DFT results

Q: What does BLYP give for an Ag<sub>2</sub>Cu<sub>5</sub>(100) slab (space group I4/mmm) (6.9 Å thick) (remark: doubtful)?
A: The mean density of states in a window of roughly ±0.2 eV centred on E<sub>F</sub> is 0.265 states/eV per atom.

Task: estimate the PBEsol result for TaCuAg2Te4 (space group P-42m, no. 111).
Answer: mean atomic volume 29.1 Å³ per atom

Q: What does OFR2 give for a neutral Pt antisite on the Nb site (8-fold site) in Nb<sub>5</sub>Pt<sub>3</sub>O (space group P6<sub>3</sub>/mcm) (36-atom supercell)?
A: The mean density of states in a window of roughly ±0.4 eV centred on E<sub>F</sub> is 0.675 states/eV per atom.

Task: estimate the HSE06 result for CdI2-type SiS<sub>2</sub>.
Answer: calculated largest E<sub>g</sub> near the Fermi energy 2.224 eV and calculated HOMO-LUMO energy gap ΔE<sub>HL</sub> 2.224 eV